Computed values

vdW-DF2 predicts that NH on H-precovered Ru(0001) at one monolayer, H in fcc hollows (molecularly adsorbed at 0.99 per nm²) (remark: at best metastable, as a reacted form is lower in r2SCAN+rVV10; a bond of the surface opens) has a shortest bond from adsorbate N to surface Ru of 2.05 Å.